| formula | space group | case | experiment | method | remark | result |
|---|---|---|---|---|---|---|
| Cu-Mn-Sn compound Cu2MnSn | Cmcm | (001) slab, 6.5 Å film | - | DFT (PBEsol) | - | net moment 1.0 μB/atom |
| ordered W0.5Mo0.5Te2 | C2/m | 2D form, 1 layer | - | SCAN | - | electron affinity 3.7 eV |
| Ag2LiZn | P4/mmm | - | - | AM05 | doubtful | density of states within about 0.4 eV of the Fermi level 0.310 states/eV per atom; energy of mixing from AgZn and AgLi in the Pm-3m structure -34.25 meV/atom |
| CaPbMo2O8 | I-4 | Cl substituting for O (site 1 of 2), 6.25% Cl | - | DFT (PBEsol) | - | net spin moment of the cell 1 μB; largest spin moment on one atom 0.357 μB |
| MoCoSi (molybdenum cobalt silicide) | Pnma | - | - | PET-OMat-S (machine-learned potential) | - | energy of formation -0.5 eV/atom |
| BeGeAs2 | R3m | Te dopant on an As site (next to 1 Be and 3 Ge), 1 in 14 | - | DFT (PBE) | - | density of states within about 0.4 eV of the Fermi level 0.120 states/eV per atom |
| 2H-Si0.5Ge0.5 | - | - | - | DFT (PBEsol) | - | energy of formation 0.0 eV/atom |
| Mo-Ru compound MoRu3 | P63/mmc | neutral Mo vacancy defect, 24-atom cell | - | r²SCAN+D3(BJ)-ATM | - | density of states within about 0.4 eV of the Fermi level 0.973 states/eV per atom |
| Li2Ag5 | C2/m | (100) surface, 4.9 Å film | - | PET-OMAD-S (machine-learned potential) | - | surface energy 1.0 J/m2 |
| MgO | Fm-3m | (001) surface, 10.4 Å film | MgO (Fm-3m): ionisation energy 9.1 eV (UPS) | r2SCAN meta-GGA | - | ionization energy 5.4 eV |
| CeTe (cerium telluride) | - | (110)-oriented film, about 8 Å thick | - | DFT-LDA | - | net moment 0.6 μB/atom |
| CoPd | Pmmn | (100) surface, 9.2 Å film | - | DFT (PBEsol) | - | mean distance to the nearest neighbour 2.433 Å; distance between the film's outermost nuclei 7.956 Å; shortest distance between two atoms 2.351 Å |
| Ta2PdSe6 (tantalum palladium selenide) | - | Cl dopant on a Se site (site 3 of 3) in a sheet, 5.56% Cl | - | DFT (PBEsol) | - | work function 4.9 eV |
| W2AlN | P63/mmc | (10-10) surface, 9.8 Å film | - | DFT (PBE) | - | work function 4.4 eV |
| Pt-Sn compound PtSn4 | Ccce | (001) slab, 9.8 Å film | - | PET-MAD-S 1.6 (machine-learned potential) | - | surface energy 0.6 J/m2 |
| AgBi2S3Br | P21/m | (010) surface, 8.0 Å film | - | PBE+D3(BJ) | doubtful: it includes the strain energy of another functional's geometry | surface energy 0.6 J/m2 |